Computed values

Task: estimate the r²SCAN result for F6KNaOs [P312, No. 149].
Answer: m*_DOS (electrons) 23 m₀, effective density of states at the conduction band edge at 300 K 2.9e+21 per cm³, energy of the next same-spin conduction band above the lowest conduction band 0.00 eV, exchange splitting between the conduction band minima of the two spin channels 2.19 eV, DOS effective mass m*_DOS (holes) 18 m₀ and N_v at 300 K 1.9e+21 per cm³

Task: estimate the r²SCAN result for LiMg2In3 [Cmmm].
Answer: CIE L* 87, a* -2, yellowness (b*) -4 and CIELAB chroma 5

Task: estimate the r²SCAN+rVV10 result for the 119Sn Mössbauer spectrum of AgInSnSe3 [Cmcm].
Answer: isomer shift (IS) at the Sn site relative to CaSnO3 or SnO2 3.09 mm/s, quadrupole splitting (QS) at the Sn site -1.36 mm/s, EFG tensor eigenvalue V_zz for Sn 14.4 ×10²¹ V/m² and η_Q(Sn) 0.95

Task: estimate the r²SCAN result for BeF5Y [C2/c, No. 15].
Answer: r²SCAN bandgap excluding SOC 8.45 eV

Task: estimate the r²SCAN+rVV10 result for C16H17NSi [P21/m, No. 11].
Answer: cell volume per atom 9.3 Å³/atom

Task: estimate the r²SCAN result for Ag2HO4P [P3112, No. 151].
Answer: ab-plane hole mass 7.9 m₀ and hole effective mass along the c axis 8.2 m₀

Q: What does r²SCAN+rVV10 give for C7H3N2NaO6 [P3121, No. 152]?
A: The bulk elastic modulus is 24 GPa.

Task: estimate the r²SCAN+rVV10 result for AgBaI4Rb [P21/m, No. 11].
Answer: occupation n_4p per Rb atom 6.0, centre of gravity of the occupied Rb 4p states with respect to the top of the valence band -10.50 eV, occupation n_4d per Ag atom 9.9, centre of gravity of the occupied Ag 4d states with respect to the top of the valence band -2.90 eV, occupation n_5p per Ba atom 6.0 and centre of gravity of the occupied Ba 5p states with respect to the top of the valence band -12.81 eV